Computed values

When FeBa2As2 (Ibam) is calculated with r2SCAN+rVV10, the states at the Fermi level per eV per atom of its element (Ba 5d) is 0.049, the states at the Fermi level per eV per atom of its element (Fe 3d) is 0.079, the states at the Fermi level per eV per atom of its element (As 4s) is 0.00 and the states at the Fermi level per eV per atom of its element (As 4p) is 0.095. We ran r²SCAN on Sc2Pd3Au2 (C2/m) and found that its states at the Fermi level per eV per atom of its element (Sc 3d) is 0.62, its states at the Fermi level per eV per atom of its element (Pd 4d) is 0.11 and its states at the Fermi level per eV per atom of its element (Au 5d) is 0.045. We ran r²SCAN on MnCr4Ta5 (P4/mmm) and found that its states at the Fermi level per eV per atom of its element (Ta 5d) is 0.34, its states at the Fermi level per eV per atom of its element (Cr 3d) is 0.81 and its states at the Fermi level per eV per atom of its element (Mn 3d) is 0.39. We ran r²SCAN on Mn9Ta2Sc (R-3m) and found that its states at the Fermi level per eV per atom of its element (Sc 3d) is 0.55, its states at the Fermi level per eV per atom of its element (Ta 5d) is 0.74 and its states at the Fermi level per eV per atom of its element (Mn 3d) is 0.50. When InIr3Sc4 (P4/mmm) is calculated with r²SCAN, the states at the Fermi level per eV per atom of its element (Sc 3d) is 0.34, the states at the Fermi level per eV per atom of its element (Ir 5d) is 0.47, the states at the Fermi level per eV per atom of its element (In 5s) is 0.059 and the states at the Fermi level per eV per atom of its element (In 5p) is 0.24. When PuCu3Rb4Cl12 (Fmmm) is calculated with r2SCAN+U+rVV10, the states at the Fermi level per eV per atom of its element (Cu 3d) is 0.052, the states at the Fermi level per eV per atom of its element (Pu 6d) is 0.001, the states at the Fermi level per eV per atom of its element (Pu 5f) is 1.04 and the states at the Fermi level per eV per atom of its element (Cl 3p) is 0.021. When ZnPt15Mn4 (P4/mmm) is calculated with r²SCAN, the states at the Fermi level per eV per atom of its element (Mn 3d) is 0.23, the states at the Fermi level per eV per atom of its element (Pt 5d) is 0.80 and the states at the Fermi level per eV per atom of its element (Zn 3d) is 0.012. When Ca2Ir3Ga5 (Ibam) is calculated with r²SCAN, the states at the Fermi level per eV per atom of its element (Ca 3d) is 0.33, the states at the Fermi level per eV per atom of its element (Ir 5d) is 0.54, the states at the Fermi level per eV per atom of its element (Ga 4s) is 0.041 and the states at the Fermi level per eV per atom of its element (Ga 4p) is 0.42. When La4IrGe (P21/m) is calculated with r²SCAN, the states at the Fermi level per eV per atom of its element (La 5d) is 0.90, the states at the Fermi level per eV per atom of its element (La 4f) is 0.094, the states at the Fermi level per eV per atom of its element (Ir 5d) is 0.22, the states at the Fermi level per eV per atom of its element (Ge 4s) is 0.018 and the states at the Fermi level per eV per atom of its element (Ge 4p) is 0.28. When AuSn2P (R-3m) is calculated with r²SCAN, the states at the Fermi level per eV per atom of its element (Au 5d) is 0.062, the states at the Fermi level per eV per atom of its element (Sn 5s) is 0.089, the states at the Fermi level per eV per atom of its element (Sn 5p) is 0.29 and the states at the Fermi level per eV per atom of its element (P 3p) is 0.21. When Pd9Fe2V (P4/mmm) is calculated with r²SCAN, the states at the Fermi level per eV per atom of its element (V 3d) is 1.40, the states at the Fermi level per eV per atom of its element (Fe 3d) is 0.30 and the states at the Fermi level per eV per atom of its element (Pd 4d) is 0.46. When Ta4LaN6 (Cmcm) is calculated with r²SCAN, the states at the Fermi level per eV per atom of its element (La 5d) is 0.038, the states at the Fermi level per eV per atom of its element (La 4f) is 0.027, the states at the Fermi level per eV per atom of its element (Ta 5d) is 0.39 and the states at the Fermi level per eV per atom of its element (N 2p) is 0.058. When Ga8ZnAg6 (R-3) is calculated with r²SCAN, the states at the Fermi level per eV per atom of its element (Ag 4d) is 0.057, the states at the Fermi level per eV per atom of its element (Zn 3d) is 0.003, the states at the Fermi level per eV per atom of its element (Ga 4s) is 0.088 and the states at the Fermi level per eV per atom of its element (Ga 4p) is 0.29. We ran r²SCAN on Cu5Ge2Se7 (C2) and found that its states at the Fermi level per eV per atom of its element (Cu 3d) is 0.41, its states at the Fermi level per eV per atom of its element (Ge 4s) is 0.012, its states at the Fermi level per eV per atom of its element (Ge 4p) is 0.039 and its states at the Fermi level per eV per atom of its element (Se 4p) is 0.38. When MoTaHf (Amm2) is calculated with r²SCAN, the states at the Fermi level per eV per atom of its element (Hf 5d) is 0.89, the states at the Fermi level per eV per atom of its element (Ta 5d) is 0.79 and the states at the Fermi level per eV per atom of its element (Mo 4d) is 0.59. We ran r2SCAN+rVV10 on Bi3Zr2Hf (Cmcm) and found that its states at the Fermi level per eV per atom of its element (Hf 5d) is 0.93, its states at the Fermi level per eV per atom of its element (Zr 4d) is 0.85, its states at the Fermi level per eV per atom of its element (Bi 6s) is 0.010 and its states at the Fermi level per eV per atom of its element (Bi 6p) is 0.15.